Computed values

Compound & Space group & Case & Theory & Mobility of holes at 900 K by AMSET along the second-best axis [cm²/(V s)] & Share of polar phonons in the pure crystal's scattering of holes at 900 K [%] & Rate at which polar phonons scatter holes in the pure crystal at 900 K [per ps] & Mobility with 10¹⁹ holes per cm³ at 900 K by AMSET [cm²/(V s)] & Conductivity with 10¹⁹ holes per cm³ at 900 K by AMSET [S/cm] & Peak power factor with holes at 900 K by AMSET along the best axis [μW/(cm K²)] \\
\hline
cubic ThIrSb & F$\bar{4}$3m & temperature: 900, carriers: holes, doping: 19 & DFT (r2SCAN) & 19 & 84 & 93.0 & 18 & 49 & 96.0 \\